Calculated properties

r2SCAN+rVV10 gives the reaction RuCpEt(CO)2 → Ru(C5H5)Et(CO)* + CO* (RuCpEt(CO)2 = dicarbonyl(cyclopentadienyl)(ethyl)ruthenium) at a full inhibitor layer of bis(dimethylamino)dimethylsilane (bound by SiMe2(NMe2)2 → SiC6H17N2* + ½ H2; 1.9 per nm²), less one molecule per cell, on clean ruthenium (0001) surface (lateral cell area: 1.57 nm²) (remark: not checked against measurements) a ΔE_rxn (separated reactants → adsorbed products) of -3.22 eV.